First-principles data

Calculations on CuZnPtO4 (space group Imma, #74) with r2SCAN and HSE06 yield a high-frequency dielectric constant of 5.06, an ionic permittivity of 3.86, a real part of the refractive index of 2.25, a Δn of 0.284, a reflectivity below the band gap of 0.148 and an electronic polarizability αe of 10.7 Å³ per formula unit.
Calculations on electrons in RuC4O4 (space group Ibam) with r2SCAN + SOC yield a Seebeck coefficient at 900 K and a carrier concentration of 1e+18 cm⁻³ of -849 uV/K, a Seebeck coefficient at 900 K and a carrier concentration of 1e+19 cm⁻³ of -651 uV/K, a Seebeck coefficient at 900 K and a carrier concentration of 1e+20 cm⁻³ of -452 uV/K and a Seebeck coefficient at 900 K and a carrier concentration of 1e+21 cm⁻³ of -253 uV/K.